Q: What does HISS give for a silicon substitutional on hafnium in ferroelectric orthorhombic HfO2 (spin magnetic moments of 0 and 1 μB in charge states 0 and -1, respectively, metastable in charge state 0) (remark: such values missed their lab check)?
A: The vertical photoionization energy (electron release from charge -1) is 3.71 eV and the vertical emission energy if radiative (hole capture at charge -1) is 3.25 eV.

Q: What does HISS give for a hafnium monovacancy in ordered Hf0.5Zr0.5O2 in Pc (spin magnetic moments of 0 and 1 μB in charge states 0 and -1, respectively) (remark: the same atoms are lower as another defect; a lower electronic state was found; the host also self-traps holes; such values missed their lab check)?
A: The vertical photoionization energy (hole release from charge 0) is 6.47 eV.

Q: What does HISS give for an arsenic substitutional on oxygen in monoclinic ZrO2 (O site, CN = 3 (Zr), d_avg = 2.09 Å, M = 1 μB (q = +6), 0 μB (q = +5), metastable at q = +6) (remark: it has rearranged away from the named sites; one charge is never the lowest (negative U); an unsure charge correction; the host also self-traps holes; such values missed their lab check)?
A: The vertical photoionization energy (hole release from charge +6) is 1.91 eV.

Q: What does r2SCAN meta-GGA give for a nitrogen substitutional on oxygen in anatase TiO2 (spin magnetic moments of 0 and 1 μB in charge states +5 and +4, respectively) (remark: it has rearranged away from the named sites; one charge is never the lowest (negative U); such energies were too low in their lab check)?
A: The vertical photoionization energy (electron release from charge +4) is 2.40 eV.

Q: What does r2SCAN meta-GGA give for a molybdenum substitutional on gallium in beta-Ga2O3 in C2/m (Ga site, CN = 4 (O), d_avg = 1.84 Å, M = 0 μB (q = +3), 1 μB (q = +2), metastable at q = +2) (remark: the host also self-traps holes; such energies were too low in their lab check)?
A: The vertical photoionization energy (hole release from charge +3) is 2.21 eV.